{"compound": "CrP4", "space_group": "Immm", "method": "optB88-vdW", "remark": "doubtful: it includes the strain energy of another functional's geometry", "formation energy [eV/atom]": 0.14}
{"compound": "BiNaSeTe", "space_group": "R3m", "method": "PET-MAD-S 1.6+D3(BJ) (machine-learned potential)", "formation energy [eV/atom]": -0.77}
{"compound": "AgAlS2", "space_group": "P3m1", "method": "PBEsol", "formation energy [eV/atom]": -0.74}
{"compound": "CsKS", "space_group": "R-3m", "method": "RPA@r2SCAN", "remark": "doubtful: it includes the strain energy of another functional's geometry", "formation energy [eV/atom]": -1.29}
{"compound": "Mo2Se6Ti", "space_group": "P3m1", "method": "HSE06+D3(BJ)", "formation energy [eV/atom]": -0.87}
{"compound": "ClLi2NaSe", "space_group": "I4mm", "method": "PBEsol", "formation energy [eV/atom]": -1.38}
{"compound": "Co3PtN", "space_group": "Pm-3m", "method": "r2SCAN", "remark": "doubtful", "formation energy [eV/atom]": -0.06}
{"compound": "chalcopyrite As2GaIn", "method": "r2SCAN", "formation energy [eV/atom]": -0.42}
{"compound": "Ga3Al2N2P3", "space_group": "R3m", "method": "PBEsol", "formation energy [eV/atom]": -0.33}
{"compound": "Pb6ZnSTe6", "space_group": "R3m", "method": "r2SCAN", "formation energy [eV/atom]": -0.47}
{"compound": "CaLi2P2Sr", "space_group": "P-3m1", "method": "PET-MAD-S 1.6 (machine-learned potential)", "formation energy [eV/atom]": -1.18}
{"compound": "Au4PtRh4", "space_group": "I4/mmm", "method": "r2SCAN", "formation energy [eV/atom]": 0.14}